DFT results

Q: What does r2SCAN+rVV10 give for the etch step *AlCl + HCl(g) → *AlCl-Cl + H (on 1 Cl) (HCl splitting its H-Cl bond; once the site has reacted with 1 HCl) on clean amorphous Al₂O₃ surface (initial Al coordination: O at 1.71, O at 1.79, O at 1.82, Cl at 2.11 Å, lateral cell area 1.11 nm²) (remark: one patch of a glass that a learned potential made; charges from the smooth valence density)?
A: The net Bader charge on the O atom involved in the reaction at the transition state is -1.66 e, the net Bader charge on the Al atom involved in the reaction at the transition state is 2.48 e, the net Bader charge on the Cl atom involved in the reaction at the transition state is -0.52 e and the net Bader charge on the H atom involved in the reaction at the transition state is 0.41 e.

Task: estimate the r2SCAN+rVV10 result for the etch step (*O)SiCl3 + HCl(g) → *OH + SiCl4(g) (HCl breaking the last Si-O back bond; once the site has reacted with 1 HCl) on geminal-silanol-terminated α-quartz SiO₂(0001) (9.7 OH nm⁻²) (in-plane cell area of 1.44 nm²) (remark: charges from the smooth valence density).
Answer: net Bader charge on the O atom involved in the reaction at the transition state -1.54 e, net Bader charge on the Si atom involved in the reaction at the transition state 2.93 e, net Bader charge on the Cl atom involved in the reaction at the transition state -0.54 e and net Bader charge on the H atom involved in the reaction at the transition state 0.52 e